a free-standing (011) film of 8 cation layers cut from polar orthorhombic (Pca21) Hf0.5Zr0.5O2, polar axis c, Hf and Zr in alternate planes, with 1 × (O replaced by 2 Cl) on each face per 37 Å² cell, faces named by its polarization as cut by r2SCAN+rVV10 (remark: not checked against measurements; the film left that phase as it relaxed, and what it became depends on the search) -> ECN of cation layer 7 from the P+ surface 6.7, ECN of cation layer 8 from the P+ surface 5.8
free-standing (101) slab of polar orthorhombic (Pca21) ZrO$_2$ with 8 cation layers, polar axis [001], positive face: F⁻ added, negative face: O → F, 1 each per 37 Å² by r2SCAN+rVV10 (remark: not checked against measurements) -> ECN of cation layer 7 from the P+ surface 6.5, ECN of cation layer 8 from the P+ surface 5.1
free-standing (110) slab of polar orthorhombic (Pca21) HfO$_2$ with 8 cation layers, polar axis [001], 1 added O (peroxo) per side per 36 Å² cell by r2SCAN+rVV10 (remark: not checked against measurements) -> effective co-ordination number of cation layer 7, counting inwards from the face whose vacuum level is higher 7.0, effective co-ordination number of cation layer 8, counting inwards from the face whose vacuum level is higher 5.8